Formula & Space group & Theory & Average volume per atom [Å³ per atom] \\
\hline
YNi$_2$Au$_3$ & Cm, #8 & r2SCAN & 16.5 \\